DFT results

WS2 [P63/mmc], sheet, 1 layer; DFT-PBE (remark: doubtful: it includes the strain energy of another functional's geometry); formation enthalpy: -0.90 eV per atom
Bi2Sb2STe5 [Cm]; DFT-PBEsol (remark: without LO-TO splitting); top zone-centre optical mode: 212 cm⁻¹